Computed values

r2SCAN+rVV10 gives the band of the symmetric C-H stretch of CH2 bonded to C and Mo (one mode per cell) at the reacting site after the step O-MoCl4* + BEt3 → O-MoEtCl3* + BEt2Cl (earlier: MoCl5 binds at O-H and loses Cl as HCl) on α-cristobalite SiO2(101) surface with 4.9 single silanol groups per nm² (1.6 nm² cell) (remark: the product may have lower forms) an average length of the stretching bonds of 1.088 Å and a Cartesian harmonic force constant k coupling the two atoms along their bond of 31.4 eV/Å². DFT (r2SCAN) predicts that ZnSe (space group F-43m) doped with 6.9×10²⁰ cm⁻³ Cl occupying 3.12% of the Se sublattice (periodic array of neutral dopants, at the undoped r2SCAN lattice, no spin-orbit coupling) (remark: not checked against measurements) has an εF − εc for rigid undoped-host bands at matched electron concentration of 1.164 eV and a Fermi-level DOS of the undoped crystal in the rigid-band approximation (RBA) at the same electron density n of 1.9e+21 per eV per cm³. hybrid DFT (HSE06) gives gallium substituting for hafnium near the interface of amorphous HfO2 on amorphous InGa3Zn2O8 (5.8 Å into the amorphous HfO2 from interface 2, at a site bonded to 7 O) (remark: one site in one model; this method missed its lab check) an isotropic part of the 17O hyperfine tensor at the atom with the largest spin, charge state 0 of -45.9 MHz. r2SCAN ΔSCF on r2SCAN+rVV10 geometries gives a Hf atom (in C3H8HfN; bonded to N, and to 4 O of the surface) of the adsorbed product of the step O-H* + (O)2Hf(NEtMe)2* → (O)3Hf(NEtMe)* + HNEtMe (earlier: Hf(NEtMe)4 binds at O-H and loses NEtMe as HNEtMe, then the grafted group loses NEtMe as HNEtMe to another O-H) on hydroxyl-covered monoclinic HfO2(001) with a bridging OH density of 7.6 × 10¹⁴ cm⁻² (coverage 0.95 per nm²) (remark: not checked against measurements; the product may have lower forms; less sure for a transition metal in a compound) a shift in Hf 4f7/2 binding energy from that of Hf with 4 N nearest neighbours in Hf(NEtMe)4 vapour of 0.85 eV, an initial-state part of the Hf 4f7/2 binding-energy shift relative to Hf bonded to 4 N in gaseous Hf(NEtMe)4 of 1.47 eV and a final-state (screening) contribution to the Hf 4f7/2 core-level shift relative to Hf bonded to 4 N in gaseous Hf(NEtMe)4 of -0.62 eV. LDA on PBEsol geometries predicts that disorder due to antisite defects in hexagonal vanadium disilicide (VSi2) (space group P6_222, No. 180) (long-range order parameter 0.76, where 1 is ordered and 0 random, begun with parallel moments) has a magnetic moment magnitude averaged over atoms of 0.00 Bohr magnetons and a largest absolute magnetic moment on any atom of 0.00 Bohr magnetons. r2SCAN+rVV10 gives the etch step *Al + *NH2 + HCl(g) → *Al-Cl + NH3(g) (HCl turning NH2 into NH3; once the site has reacted with 1 HCl) on AlN(10-10) with each surface Al terminated by one F and each surface N by one H (0.93 nm² cell) a ZPE correction to the reactant adsorption energy of 0.04 eV. DFT (r2SCAN) predicts that Mo at the Σ9 (114)[1-10] symmetric tilt grain boundary in fcc Ir (one solute atom per 1.25 nm²) (remark: only its sign was checked against measurements; the parted cell's thin grains changed as it relaxed) has a Rice-Wang change in work of separation per solute atom, solute at its most stable site on either fracture surface (negative if embrittling) of -0.03 eV and a work of separation with solute minus that without, per area (solute at the most stable site of either fracture surface) of 0.00 J m⁻². DFT (r2SCAN) predicts that a Zn atom (bonded to 4 O; 3.24 Å from the defect) at an O vacancy holding one H (charge -1; as H on metal; the missing O was bonded to 4 Zn; nearest metals Zn at 1.7 Å, Zn at 2.0 Å, Zn at 2.3 Å, Zn at 2.7 Å and Zn at 3.3 Å) in non-crystalline Ga-Zn oxide of metal composition Ga:Zn = 1:2 (remark: not checked against measurements; a learned potential made the glass; it may ionize in a larger cell; metals trap two of the electrons, and in HSE06 such forms are almost never as stable as charge +1; includes a lasting rearrangement of the glass; without the cell's charged background, about 0.2 eV higher per unit of positive charge; with the core hole its sign may differ) has an initial-state Zn 1s core-level binding energy shift relative to the Zn average in the defect-free film of -0.18 eV and an initial-state Zn 1s core-level binding energy shift relative to the same atom in the defect-free structure of -0.25 eV. r2SCAN+rVV10 gives a 6-layer stack of BN in Ab Ca Bc Ca Ab Bc stacking (sites lettered from the bottom, anions in capitals) (remark: not checked against measurements) a CBM weight on layer 5 from the bottom of 38 % and a CBM weight on layer 6 from the bottom of 26 %. r2SCAN+rVV10 gives the reaction Ti-O + H2 → Ti-H + H-O of one molecule with one Ti-O bond in amorphous SrTiO3 network (at one 1.84 Å bond picked for a low product, with the attacked Ti bonded to 5 O, and the leaving O to 1 Ti and 4 Sr at angles of 89°, 95°, 105° and 159° to the bond) (remark: a learned potential made the glass; other bonds change too; reducing the cations instead may be far more favourable; the attacked bond doesn't fully break) a zero-point energy (ZPE) contribution to the transition state energy, referenced to the isolated molecule and the empty glass of 0.14 eV and a ΔZPE of reaction (vs. free molecule + bare glass) of 0.21 eV. RPBE//r2SCAN+rVV10 predicts that the reaction H(surface) + 1/2 F2(g) → F(surface) + 1/2 H2(g) on Ge(111), with one H on each top Ge atom, after replacing 7.2 H per nm² by F (1.25 nm² cell) (remark: r2SCAN+rVV10 missed its lab check on metals) has a mean reaction energy between zero coverage and this coverage of -2.88 eV. harmonic transition-state theory on optB88-vdW//rev-vdW-DF2 predicts that the reaction Ni(iPr-dad)2* → Ni(iPr-dad)* + iPr-dad* on Al-terminated Ni2Al3(10-11) (iPr-dad: 1,4-diisopropyl-1,4-diazabutadiene) (remark: the same calculation in rev-vdW-DF2 missed its lab check on barriers; the path may rise further; only an estimate, as no saddle converged) has a log10 of the forward rate coefficient in s⁻¹ at 200 °C of 0.8, a log10 of the forward rate coefficient in s⁻¹ at 300 °C of 2.8, a log10 of the forward rate coefficient in s⁻¹ at 400 °C of 4.2 and a log10 of the probability of reaction per surface impingement from the gas at 300 °C of 0.0.